crystal  space group  functional  computed functional's gap in the half-Heusler form [eV]
RhPdP  No. 129  the relaxation of a second structure type (r2SCAN)  0.00
KCdAs  No. 129  the relaxation of a second structure type (r2SCAN+rVV10)  0.00